According to GFN1-xTB (tight binding), a neutral boron-on-phosphorus antisite (site 1 of 6) in AlAs2B7P6 (P3m1) (48-atom cell) has a density of states within about 0.4 eV of the Fermi level of 0.073 states/eV per atom.
At the DFT (PBEsol) level, P substituting for V in paramontroseite VO2 (Pnma) (1 in 8) shows a density of states within about 0.4 eV of the Fermi level of 0.473 states/eV per atom, a spin polarisation near the Fermi level of 88.74 %, a net spin moment of the cell of 8 μB and a largest spin moment on one atom of 1.056 μB.
At the HISS+SOC level, substitutional cadmium on the manganese site (next to 4 Nb and 4 Ti) in Ti-Nb-Mn compound Ti3NbMn4 (Pmmm) (25% Cd) shows a density of states within about 0.4 eV of the Fermi level of 0.472 states/eV per atom.
At the optPBE-vdW level, the Ag-Cu-Au-Sn compound AgCu4AuSn2 (Amm2) shows a density of states within about 0.4 eV of the Fermi level of 0.266 states/eV per atom.